{"compound": "C₁₀H₂₄BrN₂NaO₅", "space_group": "C2, no. 5", "method": "r2SCAN+rVV10", "n(C 2p) per atom summed over filled states": 2.8, "band center ε_2p − E_VBM of occupied C states [eV]": -5.18, "n(O 2p) per atom summed over filled states": 4.8, "band center ε_2p − E_VBM of occupied O states [eV]": -2.62, "n(N 2p) per atom summed over filled states": 2.4, "band center ε_2p − E_VBM of occupied N states [eV]": -6.03}
{"compound": "LiTl₂USe₄", "space_group": "P2/m, no. 10", "method": "HSE06 hybrid DFT", "calculated band gap [eV]": 1.25}
{"compound": "Li2ErSbS4", "space_group": "P2/m", "method": "r2SCAN meta-GGA", "remark": "4f levels left out", "calculated direct band gap [eV]": 2.10, "calculated band gap in the presence of spin-orbit coupling [eV]": 1.69, "calculated smallest direct gap including spin–orbit coupling (SOC) [eV]": 2.05}
{"compound": "Y6InAs2Te3", "space_group": "C2/m", "method": "r2SCAN+rVV10", "remark": "metallic, and in good metals electrons carry most of the heat", "Pugh ratio (K/G)": 1.67, "longitudinal sound velocity vL [km/s]": 4.53, "speed of sound (transverse waves) [km/s]": 2.61, "average sound velocity [km/s]": 2.90, "Debye temperature (ΘD) [K]": 285, "κph,min [W/mK]": 0.59}
{"compound": "LaRh₆Sn₃Si", "space_group": "P6̄m2, no. 187", "method": "r2SCAN meta-GGA", "imaginary part of the interband dielectric function at 0.5 eV": 40, "imaginary part of the interband dielectric function at 0.75 eV": 39, "imaginary part of the interband dielectric function at 1 eV": 40, "imaginary part of the interband dielectric function at 1.25 eV": 27, "imaginary part of the interband dielectric function at 1.5 eV": 28, "imaginary part of the interband dielectric function at 2 eV": 20}
{"compound": "BaPbSi₂O₆", "space_group": "Cmcm, no. 63", "method": "r2SCAN shifted to the HSE06 gap", "refractive index at 589 nm for light polarized along a": 1.81, "b-axis refractive index at 589 nm": 1.78, "n (E ∥ c, λ = 589 nm)": 1.81}
{"compound": "Ta2Se", "space_group": "P4/nmm", "method": "r2SCAN+rVV10", "imaginary part of the interband dielectric function at 0.5 eV": 56, "imaginary part of the interband dielectric function at 0.75 eV": 37, "imaginary part of the interband dielectric function at 1 eV": 33, "imaginary part of the interband dielectric function at 1.25 eV": 42, "imaginary part of the interband dielectric function at 1.5 eV": 28, "imaginary part of the interband dielectric function at 2 eV": 15}
{"compound": "Ti₅Nb", "space_group": "Amm2, no. 38", "method": "r2SCAN meta-GGA", "normalized volume derivative of the magnetic moment, (V/M)(dM/dV)": 5.31, "bulk modulus [GPa]": 110}